Calculated properties

| crystal | space group | case | theory | remark | result |
|---|---|---|---|---|---|
| monoclinic Sr₂AgAuO₄ | C2/m | conduction-band electrons | r²SCAN + spin-orbit coupling | - | absolute Seebeck coefficient S(T = 900 K) at doping level N = 1e+18 cm⁻³ -761 μV/K; absolute Seebeck coefficient S(T = 900 K) at doping level N = 1e+19 cm⁻³ -563 μV/K; absolute Seebeck coefficient S(T = 900 K) at doping level N = 1e+20 cm⁻³ -365 μV/K; absolute Seebeck coefficient S(T = 900 K) at doping level N = 1e+21 cm⁻³ -172 μV/K |
| monoclinic perovskite BiScO₃ | - | 4f core orbital of bismuth, reference: bismuth, in space group 166 | r²SCAN | - | BE relative to the VBM 157.03 eV; core-level shift 0.03 eV; initial-state term of the binding energy shift ΔE_B -1.23 eV; core-level shift due to final-state effects 1.26 eV |
| DyAg2In | Fm-3m | - | r²SCAN | - | square root of the per-axis mean-square displacement (MSD) of Dy at 0 K 0.037 Å; square root of the per-axis mean-square displacement (MSD) of Ag at 0 K 0.047 Å; square root of the per-axis mean-square displacement (MSD) of In at 0 K 0.040 Å |
| rhombohedral Cu₃TaTe₃Se | R3m | - | r²SCAN + spin-orbit coupling | The undoped crystal's own electrons and holes change the coefficient by 10 μV/K or more up to 10¹⁸ per cm³ at 900 K, and the second set's often at heavier doping and lower temperature too. Those values hang on the gap, and on giving electrons and holes the same relaxation time. r2SCAN usually makes a gap too narrow. HSE06 gives these bands a gap of 1.60 eV | S_undoped(600 K) with DOS scattering 930 μV/K; S_undoped(900 K) with DOS scattering 609 μV/K |